Gallium at the tin position in orthorhombic Pb2Se3Sn2Te (Pmmm, orthorhombic) (1 in 8) was studied in DFT-HSE06 (remark: doubtful: it includes the strain energy of another functional's geometry), where its energy of substitution equals 0.4 eV.
Ni substituting for Pd in Nb6VPd (I4/mmm) (1 in 4) was studied in DFT-HSE06, where its electronic density of states near the Fermi level (within about 0.4 eV) equals 0.800 states/eV per atom.
Ag substituting for Al in purple plague (AuAl2) (Fm-3m) (1 in 32) was studied in SG4 (remark: doubtful), where its energy of substitution equals 1.0 eV.
Tungsten at the tantalum position in orthorhombic KNaO6Ta2 (Amm2, orthorhombic) (1 in 6) was studied in DFT-r2SCAN, where its unit-cell edge length a equals 7.907 Å, its b equals 5.596 Å, its lattice constant c equals 5.596 Å, its mean distance between the dopant and its 6 nearest neighbours equals 1.940 Å and its relative change in volume per atom equals -0.951 %.
Within r²SCAN+D3(BJ), germanium at the gallium position (site 1 of 4) in hexagonal Ga4Se3Te (P63mc, hexagonal) (4.17% Ge) is found to have a unit-cell edge length a of 3.850 Å, a lattice constant c of 32.52 Å, a mean distance between the dopant and its 4 nearest neighbours of 2.550 Å and a relative change in volume per atom of 0.346 %.
trigonal Au2Ga2LaZn(11-20) surface (P-3m1, trigonal) (6.6 Å film) was studied in DFT-PBEsol, where its surface energy equals 1.1 J/m^2.
tetragonal BaIn2PtRh(100) surface (P4/nmm, tetragonal) (7.0 Å film) was studied in optB88-vdW, where its work function equals 3.4 eV.
Within r²SCAN+SOC, the (100) surface of V5GaAl2 (I4/mmm) (7.3 Å film) (remark: doubtful: it includes the strain energy of another functional's geometry) is found to have a surface energy of 2.1 J/m^2.
Within HSE12s, tetragonal BaGe3Pd(100) surface (I4mm, tetragonal) (6.8 Å film) (remark: doubtful: it includes the strain energy of another functional's geometry) is found to have a surface energy of 0.7 J/m^2.
Within GAM, the (010) surface of Co2Pt2Cu (Imm2) (5.4 Å film) is found to have a work function of 4.8 eV.
A neutral lanthanum antisite on the barium site in tetragonal BaBiLa (I4/mmm, tetragonal) (30-atom cell, from the pure elements) was studied in DFT-HSE06 (remark: doubtful: it includes the strain energy of another functional's geometry), where its formation energy equals 0.5 eV.
The (100) surface of Sn2HgBi2 (P4/mbm) (12.9 Å film) was studied in optB86b-vdW (remark: doubtful: it includes the strain energy of another functional's geometry), where its surface energy equals 0.4 J/m^2.
Within DFT-r2SCAN, orthorhombic C3Hf3NTi (Amm2, orthorhombic) is found to have a cell volume per atom of 12 Å³ per atom.
Within EAM (force field), orthorhombic Ag4Au2Cu (Immm, orthorhombic) is found to have a K_0 of 130 GPa.
Within MS1, a neutral interstitial copper atom in monoclinic S4Se4Sn3Ti (C2, monoclinic) (24-atom cell) is found to have a calculated width of the largest electronic gap close to E_F of 0.367 eV and a calculated electronic gap between occupied and empty levels of 0.000 eV.
In substituting for Sn in SrSnGe (P3m1) (1 in 9) was studied in DFT-r2SCAN, where its unit-cell edge length a equals 4.361 Å, its lattice constant c equals 5.345 Å, its mean distance between the dopant and its 3 nearest neighbours equals 2.751 Å and its relative change in volume per atom equals -0.264 %.
tetragonal CdHg4SSe4(100) surface (I-4m2, tetragonal) (8.6 Å film) was studied in DFT-PBEsol, where its surface energy equals 0.2 J/m^2.
A neutral cobalt antisite on the boron site in tetragonal BCoMg (P4/nmm, tetragonal) (24-atom cell) was studied in DFT-r2SCAN, where its electronic density of states near the Fermi level (within about 0.4 eV) equals 0.422 states/eV per atom, its spin polarization P close to the Fermi level equals -33.96 %, its total magnetization of the cell equals 3.18 μ_B and its largest single-site spin moment (m_max) equals 1.830 μ_B.
Within DFT-r2SCAN, a sheet of trigonal FGaS (P3m1, trigonal) (2 layers) (remark: doubtful) is found to have a conduction band minimum below the vacuum level of 3.2 eV.
orthorhombic HfLa2Pt2Zr(001) surface (Ibam, orthorhombic) (9.3 Å film) was studied in DFT-r2SCAN, where its electronic density of states near the Fermi level (within about 0.2 eV) equals 1.036 states/eV per atom.
Within DFT-PBEsol, copper at the platinum position (site 1 of 3) in orthorhombic GaPt4Sr2Zn3 (C222, orthorhombic) (1 in 12) is found to have a unit-cell edge length a of 5.999 Å, a b of 5.977 Å, a lattice constant c of 10.59 Å, a mean distance between the dopant and its 4 nearest neighbours of 2.496 Å and a relative change in volume per atom of -0.272 %.
tetragonal BeCN2(110) surface (I-42d, tetragonal) (8.1 Å film) was studied in HSEsol, where its conduction band minimum below the vacuum level equals 1.5 eV.
orthorhombic AsS2Y3(100) surface (Immm, orthorhombic) (5.9 Å film) was studied in rev-vdW-DF2, where its electronic density of states near the Fermi level (within about 0.2 eV) equals 0.456 states/eV per atom.
orthorhombic aluminum monoselenide (Cmcm, orthorhombic) was studied in rev-vdW-DF2, where its calculated E_g equals 1.1 eV.
LaPdGe2 (Cmcm) was studied in DFT-r2SCAN, where its cell volume per atom equals 21 Å³ per atom.
Silver at the gold position in tetragonal Au2BaY (P4/mmm, tetragonal) (1 in 16) was studied in DFT-PBEsol, where its electronic density of states near the Fermi level (within about 0.4 eV) equals 0.728 states/eV per atom.
monoclinic AlC4TiV2(010) surface (C2/m, monoclinic) (7.4 Å film) was studied in DFT-r2SCAN, where its surface energy equals 3.2 J/m^2.
Within MS0, O substituting for S in a sheet of BiSF (8.33% O) is found to have a calculated width of the largest electronic gap close to E_F of 2.172 eV and a calculated electronic gap between occupied and empty levels of 2.172 eV.
Titanium at the vanadium position (site 2 of 2) in hexagonal AsC2InV4 (P-6m2, hexagonal) (1 in 16) was studied in DFT-PBEsol, where its electronic density of states near the Fermi level (within about 0.4 eV) equals 0.597 states/eV per atom.
Within vdW-DF2, a (110) film of MnRhTe (about 11 Å thick (on the ordered crystal's own axes)) is found to have an electronic density of states near the Fermi level (within about 0.2 eV) of 0.450 states/eV per atom, a spin polarization P close to the Fermi level of 88.63 % and a largest single-site spin moment (m_max) of 3.750 μ_B.
stannite-type CdCu2SiTe4(100) surface (15.2 Å film) was studied in PET-MAD-S 1.6 (machine-learned potential), where its surface energy equals 0.6 J/m^2.
rhombohedral BiKSTe(11-20) surface (R3m, rhombohedral) (6.4 Å film) was studied in DFT-HSE06, where its conduction band minimum below the vacuum level equals 3.1 eV.